Calculated properties

At the LDA level, the (0 1 0) face of AgScSe<sub>2</sub> (P2<sub>1</sub>2<sub>1</sub>2<sub>1</sub>) (9.8 Å thin film) shows a valence band maximum below the vacuum level of 5.77 eV.

According to HSE06, a neutral Mg-on-Au antisite (site 3 of 3) in Ba2MgAu4Ge3 (P-4m2) (30-atom cell) has a D(E) averaged from about 0.4 eV below to about 0.4 eV above E<sub>F</sub> of 0.374 states/eV per atom.

At the rVV10 level, a sheet of W2S3Te (P2/m) (3 layers) shows a computed minimum direct band gap of 1.300 eV.

At the r2SCAN level, the (11-20) face of GaRhSr<sub>2</sub> (R3m) (8.6 Å thin film) (remark: doubtful) shows a D(E) averaged from about 0.2 eV below to about 0.2 eV above E<sub>F</sub> of 0.585 states/eV per atom.